Task: estimate the r2SCAN+rVV10 result for the Ruddlesden–Popper (RP) compound Ca3Ti2O7 (sp. gr. Cmc21, zero external stress, indexed on the ideal Ruddlesden-Popper cell, b ≥ a) (remark: not checked against measurements; the cell is polar, so this may be a frozen ferroelectric's response).
Answer: ionic polarization from formal charges 11.2 μC/cm²

Q: What does DFT (PBEsol) give for a TiO2/GeO2 superlattice (rutile phase, (110) stacking) (1 and 1 cation planes in turn, stress-free, space group Pmm2, the ideal rutile cell's axes a ≤ b) (remark: not checked against measurements; functionals disagree on whether it's polar; the cell is polar, so this may be a frozen ferroelectric's response; undoped rutile TiO2 comes out much too soft)?
A: The ionic polarization from formal charges is 3.9 μC/cm².

Q: What does DFT (LDA) give for a (001)-oriented rock-salt SrO/BaO superlattice (1/1 cation monolayers per period, no external stress, P4mm phase, a ≤ b in pseudocubic notation) (remark: not checked against measurements; functionals disagree on whether it's polar; the cell is polar, so this may be a frozen ferroelectric's response)?
A: The ionic polarization from formal charges is 12.6 μC/cm².

Task: estimate the DFT (PBEsol) result for rutile TiO2 with 2 Sc for Ti and 1 O vacancy in 16 formula units (lowest arrangement found, stress-free, space group P1, the ideal rutile cell's axes a ≤ b) (remark: not checked against measurements; the rutile cell can't hold a distortion that may lower it; the cell is polar, so this may be a frozen ferroelectric's response; undoped rutile TiO2 comes out much too soft; includes local shifts around the defects).
Answer: ionic polarization from formal charges 9.7 μC/cm²